Calculated properties

| Crystal | Space group | System | Functional | Remark | Result |
|---|---|---|---|---|---|
| a-GaZnO (Ga:Zn = 5:1) | - | Ga atom (neighbours O at 1.78, 1.84, 1.88 and 2.09 Å; nearest metal Ga at 3.11 Å; 1.68 Å from the defect) at an O vacancy (charge +2; the missing O was bonded to 3 Ga; nearest metals Ga at 1.7 Å, Ga at 2.4 Å, Ga at 2.7 Å, Ga at 2.9 Å and Ga at 3.2 Å) | HSE06 ΔSCF on r2SCAN geometries | not checked against measurements; a learned potential made the glass; without the cell's charged background, about 0.2 eV higher per unit of positive charge | Ga 2p chemical shift in binding energy, referenced to the average of all Ga sites in the defect-free film 0.48 eV |
| SiO2 on the polar faces of GaN | - | Ga atom (bonded to 2 O at 1.81 to 1.85 Å, 1 N at 2.20 Å and 1 Si at 2.48 Å; 1.3 Å from the defect's centre; 1.4 Å into the amorphous SiO2 from the interface at the N face (000-1) of GaN) at an O vacancy (charge 0; 1.7 Å into the amorphous SiO2 from the interface at the N face (000-1) of GaN) in a stack | r2SCAN ΔSCF on HSE06 geometries | atoms' shifts narrowly missed their lab check; one small model of the interface | Ga 2p core-level shift relative to the same atom in the defect-free structure -0.04 eV |
| Al2O3 on Al0.25Ga0.75N(0001) | - | Ga atom (bonded to 3 N at 1.87 to 1.89 Å and 1 H at 1.91 Å; bonded to the added H; 3.5 Å into the Al0.25Ga0.75N from the interface at the N face (000-1) of Al0.25Ga0.75N) at interstitial H (charge +1; 5.4 Å into the Al0.25Ga0.75N from the interface at the N face (000-1) of Al0.25Ga0.75N) in a stack | r2SCAN ΔSCF on HSE06 geometries | atoms' shifts narrowly missed their lab check; one small model of the interface; the glass has partly ordered | Ga 2p core-level shift relative to the mean binding energy inside defect-free Al0.25Ga0.75N 1.37 eV |
| GaN(0001) with an overlayer of Al2O3 | - | Ga atom (bonded to 4 N at 1.91 to 2.05 Å; 3.2 Å from the defect's centre; 4.3 Å into the GaN from the interface at the N face (000-1) of GaN) at a Ga vacancy (charge +3; 4.2 Å into the GaN from the interface at the N face (000-1) of GaN) in a stack | PBEsol ΔSCF on HSE06 geometries | atoms' shifts narrowly missed their lab check; one small model of the interface; the glass has partly ordered; atoms move off their sites; not converged with the cell's size | Ga 2p core-level shift relative to the mean binding energy inside defect-free GaN 0.78 eV; gallium 2p chemical shift excluding final-state screening, referred to the average photoemission line inside the GaN without the defect 0.84 eV |
| amorphous Ga2O3 | - | Ga atom (neighbours O at 1.83, 1.86 and 1.87 Å; H at 1.55 Å; nearest metal Ga at 3.04 Å; 1.55 Å from the defect) at an O vacancy with one H 2.9 Å away (charge -1; as H on metal; the missing O was bonded to 3 Ga; the metals nearest to the vacant site are Ga at 1.3 Å, Ga at 1.6 Å, Ga at 2.6 Å, Ga at 3.5 Å and Ga at 3.5 Å) | HSE06 ΔSCF on r2SCAN geometries | not checked against measurements; a learned potential made the glass; metals trap two of the electrons; without the cell's charged background, about 0.2 eV higher per unit of positive charge | Ga 2p chemical shift in binding energy, referenced to the average of all Ga sites in the defect-free film -0.06 eV |
| a-InGaO (In:Ga = 2:1) | - | Ga atom (neighbours O at 1.90, 1.95, 1.97, 2.00, 2.14 and 2.22 Å; nearest metal Ga at 2.89 Å; 2.63 Å from the defect) at interstitial H (charge +1; as a hydroxyl; nearest metals In at 2.6 Å, Ga at 2.6 Å, In at 2.7 Å, In at 2.8 Å and In at 3.5 Å) | HSE06 ΔSCF on r2SCAN geometries | not checked against measurements; a learned potential made the glass; without the cell's charged background, about 0.2 eV higher per unit of positive charge | Ga 2p chemical shift in binding energy, referenced to the average of all Ga sites in the defect-free film 0.17 eV |
| amorphous HfO2 on amorphous InGaZnO4 | - | Ga atom (bonded to 3 O at 1.91 to 2.00 Å and 1 In at 2.96 Å; 1.6 Å from the defect's centre; 6.6 Å into the amorphous InGaZnO4 from the other interface) at an O vacancy (charge 0; 6.5 Å into the amorphous InGaZnO4 from the interface) in a stack | r2SCAN ΔSCF on HSE06 geometries | atoms' shifts narrowly missed their lab check; one small model of the interface | EB − ⟨EB⟩ for Ga 2p (average taken inside the amorphous InGaZnO4 without the defect) -0.18 eV |
| a-InGaO (In:Ga = 1:1) | - | Ga atom (with a share of the trapped electrons; neighbours O at 1.86, 1.89 and 1.95 Å; nearest metal In at 2.95 Å; 1.62 Å from the defect) at an O vacancy (charge 0; the missing O was bonded to 2 In and 1 Ga; nearest metals Ga at 1.6 Å, In at 2.0 Å, In at 2.3 Å, In at 3.6 Å and In at 3.7 Å) | r2SCAN ΔSCF | not checked against measurements; a learned potential made the glass | Ga 2p chemical shift in binding energy, referenced to the average of all Ga sites in the defect-free film -0.43 eV |
| pseudomorphic Al0.25Ga0.75N on GaN(0001) | - | Ga atom (bonded to 4 N at 1.95 to 1.96 Å; 3.4 Å from the defect's centre; 4.2 Å into the Al0.25Ga0.75N from the interface at the Ga face (0001) of GaN) (the lower in binding energy of 2 such) at interstitial H (charge +1; 5.3 Å into the Al0.25Ga0.75N from the interface at the Ga face (0001) of GaN) in a stack | PBEsol ΔSCF on HSE06 geometries | atoms' shifts narrowly missed their lab check; one small model of the interface; the alloy is an ordered stand-in | Ga 2p core-level shift relative to the same atom in the defect-free structure 0.29 eV; initial-state contribution to the Ga 2p core-level shift relative to the same atom without the defect 0.28 eV; final-state contribution to the Ga 2p core-level shift relative to the same atom without the defect 0.01 eV |
| a-In–Ga–Zn–O with cation ratio In:Ga:Zn = 2:3:1 | - | Ga atom (neighbours O at 1.88, 1.92, 1.94 and 2.00 Å; H at 1.61 Å; nearest metal Ga at 2.99 Å; 1.61 Å from the defect) at an O vacancy holding one H (charge -1; as H on metal; the missing O was bonded to 1 In, 2 Ga and 1 Zn; nearest metals In at 1.6 Å, Ga at 2.0 Å, Ga at 2.1 Å, Zn at 2.7 Å and Ga at 3.5 Å) | LAK ΔSCF on r2SCAN geometries | not checked against measurements; a learned potential made the glass; it may ionize in a larger cell; metals trap two of the electrons, and in HSE06 such forms are almost never as stable as charge +1; without the cell's charged background, about 0.2 eV higher per unit of positive charge | Ga 2p chemical shift in binding energy, referenced to the average of all Ga sites in the defect-free film -0.31 eV |
| amorphous In-Ga oxide (In:Ga = 1:5) | - | Ga atom (with a share of the trapped electrons; neighbours O at 1.89, 1.89 and 1.94 Å; nearest metal Ga at 2.49 Å; 4.55 Å from the defect) at an O vacancy holding one H (charge -1; as H on metal; the missing O was bonded to 3 Ga; nearest metals Ga at 1.6 Å, Ga at 1.8 Å, Ga at 2.5 Å, Ga at 3.4 Å and Ga at 3.6 Å) | HSE06 ΔSCF on r2SCAN geometries | not checked against measurements; a learned potential made the glass; metals trap two of the electrons, and in HSE06 such forms are almost never as stable as charge +1; without the cell's charged background, about 0.2 eV higher per unit of positive charge | Ga 2p chemical shift in binding energy, referenced to the average of all Ga sites in the defect-free film -0.53 eV |
| GaP (gallium phosphide) | - | point defect Ir_Ga, charge +2, atom: Ga with 4 P at 2.35 to 2.43 Å, 3.9 Å from the defect | HSE06 ΔSCF on r2SCAN geometries | such values missed their lab check, which had only other elements; one k-point can split like atoms by about 0.3 eV | binding-energy shift of the Ga 2p photoemission peak from its position in the defect-free material 0.52 eV |
| amorphous In-Ga-Zn oxide (In:Ga:Zn = 2:1:2) | - | nearest metal to an H on metal at interstitial H (charge -1) | LAK ΔSCF on r2SCAN geometries | not checked against measurements; a learned potential made the glass; without the cell's charged background, about 0.2 eV higher per unit of positive charge; some sites include a lasting rearrangement of the glass; most sites probably have a lower form | avg. ΔBE(Ga 2p) (5 Ga sites, vs. mean Ga BE of the defect-free film) -0.06 eV; lowest shift in Ga 2p core-electron binding energy (ΔCEBE) among 5 gallium sites, measured from the gallium mean in the defect-free film -0.34 eV; Ga 2p core-level binding energy shift relative to the Ga average in the defect-free film (maximum over 5 sites where the atom is Ga) 0.13 eV; avg. ΔBE(Zn 2p) (16 Zn sites, vs. mean Zn BE of the defect-free film) -0.12 eV; lowest shift in Zn 2p core-electron binding energy (ΔCEBE) among 16 zinc sites, measured from the zinc mean in the defect-free film -0.81 eV; Zn 2p core-level binding energy shift relative to the Zn average in the defect-free film (maximum over 16 sites where the atom is Zn) 0.34 eV |
| amorphous In-Ga-Zn oxide (In:Ga:Zn = 1:4:1) | - | Ga atom (with a share of the trapped electrons; neighbours O at 1.90, 1.95 and 1.97 Å; nearest metal Ga at 2.46 Å; 1.67 Å from the defect) at an O vacancy (charge 0; the missing O was bonded to 3 Ga; nearest metals Ga at 1.4 Å, Ga at 1.7 Å, Ga at 2.0 Å, Ga at 3.3 Å and Ga at 3.7 Å) | LAK ΔSCF on r2SCAN geometries | not checked against measurements; a learned potential made the glass; includes a lasting rearrangement of the glass | Ga 2p chemical shift in binding energy, referenced to the average of all Ga sites in the defect-free film 0.16 eV |
| a-GaZnO (Ga:Zn = 1:2) | - | Ga atom (neighbours O at 1.89, 1.96, 1.98 and 2.08 Å; H at 1.63 Å; nearest metal Ga at 2.96 Å; 1.63 Å from the defect) at an O vacancy with one H 3.9 Å away (charge -1; as H on metal; the missing O was bonded to 1 Ga and 3 Zn; the metals nearest to the vacant site are Zn at 1.5 Å, Zn at 1.6 Å, Zn at 1.8 Å, Zn at 2.0 Å and Zn at 3.3 Å) | LAK ΔSCF on r2SCAN geometries | not checked against measurements; a learned potential made the glass; metals trap two of the electrons, and in HSE06 such forms are almost never as stable as charge +1; without the cell's charged background, about 0.2 eV higher per unit of positive charge | Ga 2p chemical shift in binding energy, referenced to the average of all Ga sites in the defect-free film 0.05 eV |
| a-GaZnO (Ga:Zn = 2:1) | - | Ga atom (neighbours O at 1.83, 1.85, 1.88 and 1.91 Å; nearest metal Ga at 2.90 Å; 1.93 Å from the defect) at an O vacancy (charge +2; the missing O was bonded to 2 Ga and 1 Zn; nearest metals Zn at 1.9 Å, Ga at 1.9 Å, Ga at 3.0 Å, Zn at 3.3 Å and Ga at 3.5 Å) | r2SCAN ΔSCF | not checked against measurements; a learned potential made the glass; without the cell's charged background, about 0.2 eV higher per unit of positive charge | Ga 2p chemical shift in binding energy, referenced to the average of all Ga sites in the defect-free film 0.83 eV |
| amorphous InGaZnO4 of low density (4.75 g/cm³) | - | nearest metal to an H on metal at an O vacancy holding one H (charge -1; with two electrons trapped on metals) | r2SCAN ΔSCF | not checked against measurements; a learned potential made the glass; without the cell's charged background, about 0.2 eV higher per unit of positive charge; most sites may ionize in a larger cell; some sites include a lasting rearrangement of the glass; most sites are probably less stable than at charge +1 | avg. ΔBE(Ga 2p) (17 Ga sites, vs. mean Ga BE of the defect-free film) -0.11 eV; lowest shift in Ga 2p core-electron binding energy (ΔCEBE) among 17 gallium sites, measured from the gallium mean in the defect-free film -0.57 eV; Ga 2p core-level binding energy shift relative to the Ga average in the defect-free film (maximum over 17 sites where the atom is Ga) 0.61 eV |
| wurtzite GaN | P63mc | Zn on Ga's site next to a vacancy of N, charge 0, atom: Ga with 3 N at 1.95 to 1.96 Å, 1.9 Å from the defect | PBEsol ΔSCF on r2SCAN geometries | such values missed their lab check, which had only other elements | binding-energy shift of the Ga 2p photoemission peak from its position in the defect-free material 0.19 eV |
| a-GaZnO (Ga:Zn = 1:1) | - | Ga atom (neighbours O at 1.93, 1.94, 1.99 and 2.11 Å; H at 1.55 Å; nearest metal Ga at 2.83 Å; 1.55 Å from the defect) at interstitial H (charge -1; as H on metal; nearest metals Ga at 1.5 Å, Zn at 2.1 Å, Ga at 2.7 Å, Zn at 2.9 Å and Ga at 3.1 Å) | r2SCAN ΔSCF | not checked against measurements; a learned potential made the glass; usually not the lowest form at this charge; without the cell's charged background, about 0.2 eV higher per unit of positive charge | Ga 2p chemical shift in binding energy, referenced to the average of all Ga sites in the defect-free film -0.49 eV |
| Al2O3 on InGaZnO4 (both amorphous) | - | Ga atom (bonded to 4 O at 1.79 to 1.88 Å; 3.1 Å from the defect's centre; 0.3 Å into the amorphous InGaZnO4 from the interface) at an O vacancy with added H (charge +3; 2.1 Å into the amorphous InGaZnO4 from the interface) in a stack | r2SCAN ΔSCF on HSE06 geometries | atoms' shifts narrowly missed their lab check; one small model of the interface; includes a wider rearrangement of the stack; an unsure alignment; atoms move off their sites; the passivant doesn't stay bonded at the defect | Ga 2p core-level shift relative to the same atom in the defect-free structure 0.61 eV |
| a-GaZnO (Ga:Zn = 1:5) | - | Ga atom (with a share of the trapped electrons; neighbours O at 1.87, 1.87 and 1.89 Å; nearest metal Ga at 2.50 Å; 1.58 Å from the defect) at an O vacancy with one H 2.3 Å away (charge -1; as H on metal; the missing O was bonded to 2 Ga and 1 Zn; the metals nearest to the vacant site are Ga at 1.6 Å, Ga at 1.8 Å, Zn at 2.5 Å, Zn at 2.9 Å and Zn at 3.3 Å) | LAK ΔSCF on r2SCAN geometries | not checked against measurements; a learned potential made the glass; metals trap two of the electrons, and in HSE06 such forms are almost never as stable as charge +1; without the cell's charged background, about 0.2 eV higher per unit of positive charge | Ga 2p chemical shift in binding energy, referenced to the average of all Ga sites in the defect-free film -0.57 eV |
| a-In–Ga–Zn–O with cation ratio In:Ga:Zn = 10:1:1 | - | Ga atom (neighbours O at 1.84, 1.85, 1.90 and 1.91 Å; nearest metal In at 2.96 Å), undefected host, quenched structure no. 7 | LAK ΔSCF on r2SCAN geometries | not checked against measurements; a learned potential made the glass | Ga 2p chemical shift in binding energy, referenced to the average of all Ga sites in the defect-free film 0.15 eV |
| a-In–Ga–Zn–O with cation ratio In:Ga:Zn = 1:1:2 | - | Ga atom (neighbours O at 1.84, 1.85 and 1.92 Å; H at 1.55 Å; nearest metal Ga at 2.99 Å; 1.55 Å from the defect) at an O vacancy holding one H (charge -1; as H on metal; the missing O was bonded to 1 In, 1 Ga and 1 Zn; nearest metals Ga at 1.7 Å, In at 2.2 Å, Zn at 2.4 Å, Zn at 3.1 Å and Zn at 3.2 Å) | LAK ΔSCF on r2SCAN geometries | not checked against measurements; a learned potential made the glass; it may ionize in a larger cell; metals trap two of the electrons, and in HSE06 such forms are almost never as stable as charge +1; without the cell's charged background, about 0.2 eV higher per unit of positive charge | Ga 2p chemical shift in binding energy, referenced to the average of all Ga sites in the defect-free film -0.17 eV |
| amorphous In-Ga-Zn oxide (In:Ga:Zn = 2:1:1) | - | Ga atom (with a share of the trapped electrons; neighbours O at 1.85, 1.87 and 1.90 Å; nearest metal In at 2.80 Å; 1.52 Å from the defect) at an O vacancy with one H 2.1 Å away (charge -1; as H on metal; the missing O was bonded to 2 In and 1 Ga; the metals nearest to the vacant site are Ga at 1.5 Å, In at 1.7 Å, In at 2.3 Å, Ga at 3.8 Å and In at 3.9 Å) | LAK ΔSCF on r2SCAN geometries | not checked against measurements; a learned potential made the glass; metals trap two of the electrons, and in HSE06 such forms are almost never as stable as charge +1; without the cell's charged background, about 0.2 eV higher per unit of positive charge | Ga 2p chemical shift in binding energy, referenced to the average of all Ga sites in the defect-free film -0.34 eV |
| monoclinic ZrO2 | P21/c | Ga on Zr's site next to Ga on Zr's site, charge 0, atom: Ga with 5 O at 1.88 to 2.35 Å, part of the defect | HSE06 ΔSCF on r2SCAN geometries | such values missed their lab check, which had only other elements | ΔEB(Ga 2p) relative to Ga_Zr (q = -1) 0.46 eV |
| Al2O3 on cation-terminated In0.5Ga0.5As(001) | - | Ga atom (bonded to 1 O at 1.83 Å and 2 As at 2.40 to 2.49 Å; 0.0 Å from the defect's centre; 0.8 Å into the In0.5Ga0.5As from the interface) at a Ga dangling bond (backed by two As and one O) (charge +1; 0.8 Å into the In0.5Ga0.5As from the interface) in a stack | HSE06 ΔSCF | atoms' shifts narrowly missed their lab check; one small model of the interface; the alloy is an ordered stand-in | Ga 2p core-level shift relative to the same atom in the defect-free structure 1.22 eV |
| amorphous In-Ga-Zn oxide (In:Ga:Zn = 2:1:3) | - | Ga atom (neighbours O at 1.85, 1.93, 1.94 and 2.05 Å; H at 1.65 Å; nearest metal Zn at 2.70 Å; 1.65 Å from the defect) at interstitial H (charge -1; as H on metal; nearest metals Ga at 1.6 Å, In at 1.9 Å, Zn at 2.7 Å, Zn at 3.0 Å and Ga at 3.2 Å) | HSE06 ΔSCF on r2SCAN geometries | not checked against measurements; a learned potential made the glass; usually not the lowest form at this charge; without the cell's charged background, about 0.2 eV higher per unit of positive charge | Ga 2p chemical shift in binding energy, referenced to the average of all Ga sites in the defect-free film -0.33 eV |
| Al0.25Ga0.75N capped with SiO2 on its polar surfaces | - | Ga atom (bonded to 3 N at 2.01 to 2.03 Å; 0.0 Å from the defect's centre; 0.5 Å into the Al0.25Ga0.75N from the interface at the metal face (0001) of Al0.25Ga0.75N) at a Ga dangling bond (backed by three N) (charge 0; spin moment 1 μB; 0.5 Å into the Al0.25Ga0.75N from the interface at the metal face (0001) of Al0.25Ga0.75N) in a stack | HSE06 ΔSCF | atoms' shifts narrowly missed their lab check; one small model of the interface; the mean of any spin-split line | Ga 2p core-level shift relative to the mean binding energy inside defect-free Al0.25Ga0.75N -0.22 eV |
| amorphous HfO2 on amorphous InGaZn4O7 | - | Ga atom (bonded to 3 O at 1.86 to 1.92 Å and 1 N at 1.87 Å; bonded to the added N; 0.6 Å into the amorphous InGaZn4O7 from the interface) at an O vacancy with added N (charge -1; 0.9 Å into the amorphous InGaZn4O7 from the interface) in a stack | HSE06 ΔSCF | atoms' shifts narrowly missed their lab check; one small model of the interface | Ga 2p core-level shift relative to the same atom in the defect-free structure -0.50 eV |